At the ωB97X-D3(BJ) level, the transition state of the gas-phase ligand exchange Cu(dmap)2 + SiH2I2 → Cu(dmap)I + SiH2IOCH(CH2N(CH3)2)(CH3) (doublet path; dmap: 1-dimethylamino-2-propoxide) shows a magnitude of the imaginary wavenumber of 75 cm^-1, a net Hirshfeld charge on the first reactant moiety of 0.33 e and a net spin population on the first reactant fragment of 0.97.
At the ωB97M-V/C-PCM//B3LYP-D4 level, the aqueous cleavage of the Mo-N bond of MoO2(OH)-NHMoO2OH (a cluster model of the oxidised surface of a nitride of Mo) by HF2⁻ (3 further explicit waters, etchant at 1 mol/L, an alternative to the lowest path found, a path on which the metal first binds the new group) (remark: this method missed its lab check; the metal has fewer neighbors than in many solids, so may react far more easily than its film; the metal may hold too few waters; ωB97M-V's barriers on metals are below measured ones; forms with a further bridge, which can be much lower, were left out) shows a Gibbs free energy barrier at 25 °C (largest rise from the reactants or any preceding minimum) of 40.7 kJ mol⁻¹.